We ran DFT (r2SCAN) on Cr2Co21B6 [Fm-3m] and found that its formation energy is -0.08 eV/atom. When Ba3PoSe2 [No. 164] is calculated with r²SCAN shifted to the HSE06 gap + SOC, the refractive index at 589 nm (across c) is 2.70 and the refractive index at 589 nm (along c) is 2.65. We ran r²SCAN+rVV10 on La6Si2Te3S [C2/m] and found that its formation energy is -1.65 eV/atom. We ran hybrid DFT (HSE06) on Ti4AlTe8 [No. 216] and found that its calculated band gap is 0.56 eV. We ran DFT (r2SCAN) on ZnPd7Ca2P3 [No. 119] and found that its interband ε2 (3 eV) is 9.9 and its interband ε2 (5 eV) is 5.0. When Ba2SrGe6 [Immm] is calculated with DFT (r2SCAN), the elastic constant (C11) is 54.7 GPa, the elastic constant (C12) is 27.0 GPa, the elastic constant (C13) is 11.3 GPa, the elastic constant (C22) is 97.6 GPa, the elastic constant (C23) is 28.7 GPa and the elastic constant (C33) is 61.6 GPa. We ran DFT (r2SCAN) on AgZn [Cm] and found that its mean interband ε2 from 800 to 2500 nm is 37. When AlCr2W [No. 225] is calculated with DFT (r2SCAN), the electrons per atom (filled shells, W 5d) is 4.9, the band centre from the Fermi level (filled shells, W 5d) is -2.95 eV, the electrons per atom (filled shells, Cr 3d) is 5.2, the band centre from the Fermi level (filled shells, Cr 3d) is -2.27 eV, the electrons per atom (filled shells, Al 3p) is 2.4 and the band centre from the Fermi level (filled shells, Al 3p) is -3.51 eV. When MoNpCa2O6 [No. 14] is calculated with r²SCAN+U, the quadrupole coupling size (Mo) is 0.754 MHz and the highest NQR line (Mo) is 0.212 MHz. We ran DFT (r2SCAN) on FePd8 [I4/mmm] and found that its field gradient Vzz (Fe) is 0.06 ×10²¹ V/m² and its field gradient's asymmetry (Fe) is 0.00. We ran DFT (r2SCAN) on Pt3RhB2 [No. 6] and found that its mean Bader charge (Rh) is -0.01 e, its mean Bader charge (Pt) is -0.25 e and its mean Bader charge (B) is 0.38 e. When Al4Ga4Ba3 [No. 71] is calculated with DFT (r2SCAN), the bulk modulus is 46 GPa.